{"compound": "Hf2InPd2Sb", "space_group": "I-42d", "method": "r²SCAN", "remark": "signs depend on the cell's orientation", "e14 coefficient [C/m²]": -0.12, "e36 coefficient [C/m²]": -0.11}
{"compound": "Mg4SSe3", "space_group": "R3m", "method": "r²SCAN+rVV10", "hull distance [meV atom⁻¹]": 39, "crystal binding energy relative to isolated atoms [eV per atom]": 3.80, "calculated density [g/cm3]": 3.03}
{"compound": "Ba3N2O12Si6", "space_group": "P-3", "system": "T = 600 K", "method": "r²SCAN", "cubic-to-harmonic force ratio in percent at classical thermal displacements": 19, "Γ_4ph as a percentage of Γ_total for heat-carrying phonons": 14, "wave-like tunneling share of κL in percent": 30}
{"compound": "NbOBr2", "space_group": "C2", "system": "at 300 K", "method": "r²SCAN+rVV10", "median heat-carrier MFP [nm]": 23, "median phonon group velocity (heat-carrying modes) [km s⁻¹]": 3.0, "median relaxation time τ of the heat carriers [ps]": 8.8}